DFT results

* scission of surface-bound Al(CH₃)Br into surface-bound AlBr and CH₃ on Mo(110): optB88-vdW//rev-vdW-DF2 (remark: this method puts whole depositions too far uphill; a bond is so stretched that an adsorbate may be little more than its pieces) energy of reaction with all species adsorbed separately 0.15 eV
* CH₃Cl(ads) → CH₃(ads) + Cl(ads) on the Ru(0001) surface: rev-vdW-DF2 (remark: not checked against measurements) energy of reaction with all species adsorbed separately -1.96 eV